Simulation summary

B₃N₂P (C222), S substitutional on N (S_N) (site 3 of 3), 1 in every 8 substituted; SevenNet-l3i5 (machine-learned potential) (remark: doubtful: it relaxed to a cell whose proportions differ from the given one's by over 8%); substitutional energy 2.43 eV
Hf₃Ru₄Ge (Pmmm), Al substitutional on Ge (Al_Ge), 1 in every 4 substituted; PET-OMat-S (machine-learned potential); substitutional energy -0.96 eV